First-principles data

GaB3N3P (space group Pmm2), at 4 GPa by rev-vdW-DF2 (remark: doubtful) => mean electron effective mass 0.52 m_e
Ru4Co (space group P-3m1) by PET-OMat-S (machine-learned potential) (remark: without LO-TO splitting) => highest zone-center phonon frequency 262 cm-1
MnP-type RuAs, -1% uniaxial strain along [001] by r²SCAN => volume 15.2 Å³/atom
Ge7Si (space group Amm2), +4.5% shear strain between [001] and [100] by PET-OMAD-S (machine-learned potential) (remark: without LO-TO splitting) => highest zone-center phonon frequency 383 cm-1
antifluorite Cu₂Te by PET-OMAD-S (machine-learned potential) => volume 18.7 Å³/atom
SnZrMg₁₄ (space group Amm2, orthorhombic) by GGA-PBE => calculated band gap 0.00 eV
Sc2In3Ga3O12 (space group R3), on the lattice of Sc2Al3In3O12 by GGA-PBEsol => mean electron effective mass 0.30 m_e
Al₂Na₂SiGe (space group P4mm, tetragonal) by PET-OMat-S (machine-learned potential) => volume 21.3 Å³/atom
ReTlS₄ (space group I4₁/amd, tetragonal) by revTPSS => calculated band gap 0.77 eV
Cu₅AgSb₂ (space group Amm2, orthorhombic), +1% biaxial strain in the (001) plane by GGA-PBE => longest distance from Sb to its first shell of neighbours 3.236 Å, strain normal to the (001) plane -1.791 %
HgCdSSe (space group R3m, rhombohedral), -3% biaxial strain in the (0001) plane, other dimensions held by SCAN (remark: doubtful: the gap is so narrow that the bands may be crossed or inverted) => calculated smallest direct gap 0.107 eV
CuY₂O₄ (space group I4/mmm, tetragonal), at 8 GPa by GGA-PBEsol => change in volume -4.536 %